crystal; symmetry; method; result; expt.
PbLaBiO6; P312; HSE06; theoretical band gap 3.1 eV; -
copper aluminum selenide (CuAlSe2); Pmc21; HSE06+D3; "theoretical least direct gap 2.22 eV; density 4.92 g/cm³; energy above competing phases 13 meV/atom"; CuAlSe2 (chalcopyrite, I-42d): band gap = 2.67 eV, density = 4.7 g/cm³
PbLaCuS3; Pnma; r2SCAN+rVV10, averaged at 300 K; mean hole mass 3.11 mₑ; -
CeNiGe; I41md; r2SCAN; "largest atomic moment 0.78 μB; magnetisation 0.16 T; size of the spin polarisation at Fermi level 51 %"; -